When P21/c SrNb2O6(010) on top of Fm-3m CaF2(110) is calculated with r2SCAN+rVV10 with HSE06 band edges, the valence-band edge of the film above that of the substrate is 2.00 eV and the conduction-band edge of the film above that of the substrate is -2.98 eV.
When P63mc CdSe(11-20) on top of Ia-3 In2O3(100) is calculated with r2SCAN+rVV10 with HSE06 band edges, the valence-band edge of the film above that of the substrate is 2.13 eV and the conduction-band edge of the film above that of the substrate is 0.988 eV.
When P-3m1 Rb2PtC2(10-10) on Fd-3m La2Zr2O7(110) is calculated with r2SCAN+rVV10 with HSE06 band edges, the valence-band edge of the film above that of the substrate is 3.51 eV and the conduction-band edge of the film above that of the substrate is -0.546 eV.
We ran r2SCAN+rVV10 with HSE06 band edges on Pnma Sb2S3(100) on Fd-3m Si(110), fit 2 and found that its valence-band edge of the film above that of the substrate is -0.940 eV and its conduction-band edge of the film above that of the substrate is -0.271 eV.